Computed values

r2SCAN+rVV10 predicts that Cs2BiInBr6 [P21/c] has a mn* at 12° to the bc-plane normal of 0.37 m0, a me* (12° from [001]) of 0.42 m0 and a b-axis electron effective mass of 0.53 m0. r2SCAN+rVV10 gives Cs3Pb2Br4Cl3 [Imm2] a me* along c of 0.10 m0 and an electron mass parallel to the a-axis of 0.97 m0.